DFT results

HSE06 on r²SCAN geometries predicts that a Ga atom (bonded to 5 O; 3.45 Å from the defect) at an O vacancy with one H 3.7 Å away (charge +1; as H on metal; the missing O was bonded to 3 In and 2 Zn; the metals nearest to the vacant site are Zn at 2.2 Å, In at 2.2 Å, In at 2.3 Å, In at 2.5 Å and Zn at 2.5 Å) in amorphous In-Ga-Zn oxide (In:Ga:Zn = 2:1:3) (remark: such values missed their lab check; a learned potential made the glass) has a quadrupole coupling C_Q of ⁷¹Ga of -21.0 MHz.

HSE06 on r²SCAN geometries predicts that a Ga atom (bonded to 4 O; 3.71 Å from the defect) at an O vacancy with one H 2.1 Å away (charge -1; as H on metal; the missing O was bonded to 2 In, 1 Ga and 1 Zn; the metals nearest to the vacant site are In at 1.3 Å, In at 2.1 Å, Ga at 2.3 Å, Zn at 2.7 Å and Ga at 3.4 Å) in melt-quenched amorphous InGaZnO₄ (quench rate 3 K/ps) (remark: such values missed their lab check; a learned potential made the glass; metals trap two of the electrons, and in HSE06 such forms are almost never as stable as charge +1) has a quadrupole coupling C_Q of ⁷¹Ga of 24.1 MHz.

LAK on r²SCAN geometries predicts that a Ga atom (bonded to 4 O; 2.97 Å from the defect) at interstitial H (charge -1; as H on metal; nearest metals In at 1.9 Å, In at 1.9 Å, In at 2.8 Å, Ga at 3.0 Å and Ga at 3.1 Å) in amorphous mixed oxide of indium, gallium and zinc in the atomic proportions 2:3:1 (remark: such values missed their lab check; a learned potential made the glass; usually not the lowest form at this charge; includes a lasting rearrangement of the glass) has a quadrupole coupling C_Q of ⁷¹Ga of -14.2 MHz.

r²SCAN with semicore states gives a Ga atom (bonded to 4 O at 1.84 to 1.89 Å) (the lower in coupling of 2 such) in amorphous ternary oxide containing gallium and zinc in a mole ratio of 2 to 1 (defect-free, quenched sample 5) (remark: such values missed their lab check; a learned potential made the glass) a quadrupole coupling C_Q of ⁷¹Ga of -18.6 MHz.

r²SCAN with semicore states gives a Ga atom (bonded to 4 O at 1.81 to 1.92 Å) (the 2nd highest in coupling of 6 such) in amorphous ternary oxide containing gallium and zinc in a mole ratio of 1 to 1 (defect-free, quenched sample 3) (remark: such values missed their lab check; a learned potential made the glass) a quadrupole coupling C_Q of ⁷¹Ga of 15.1 MHz.

HSE06 on r²SCAN geometries gives a Ga atom (bonded to 4 O; 3.95 Å from the defect) at interstitial H (charge +1; as a hydroxyl; nearest metals Ga at 2.4 Å, Ga at 2.4 Å, Ga at 2.8 Å, Zn at 3.0 Å and Ga at 3.1 Å) in amorphous mixed oxide of indium, gallium and zinc in the atomic proportions 1:4:1 (remark: such values missed their lab check; a learned potential made the glass) a quadrupole coupling C_Q of ⁷¹Ga of -18.7 MHz.

r²SCAN with semicore states gives a Ga atom (bonded to 4 O at 1.80 to 1.93 Å) in amorphous In-Ga-Zn oxide (In:Ga:Zn = 1:3:2) (defect-free, quenched sample 6) (remark: such values missed their lab check; a learned potential made the glass) a quadrupole coupling C_Q of ⁷¹Ga of -21.9 MHz.

r²SCAN with semicore states gives a Ga atom (bonded to 4 O at 1.81 to 1.90 Å) (the lower in coupling of 2 such) in amorphous ternary oxide containing indium and gallium in a mole ratio of 1 to 2 (defect-free, quenched sample 6) (remark: such values missed their lab check; a learned potential made the glass) a quadrupole coupling C_Q of ⁷¹Ga of -17.9 MHz.